We ran RPBE + dilute-defect thermodynamics on Al3Y (P63/mmc) (0.2 at% Y above stoichiometry) (remark: the same calculation in r2SCAN missed its lab check on diffusion in compounds; a lower path may exist) and found that its effective Ea of diffusion by the Y vacancy mechanism at 300 °C, basal plane, sum of formation and migration energies is 6.73 eV, its effective activation energy for divacancy-mediated diffusion in the basal plane at 300 °C (formation + migration) is 6.39 eV and its in-plane (basal) effective diffusion activation energy for interstitial Y at 300 °C, sum of formation and migration energies is 4.51 eV.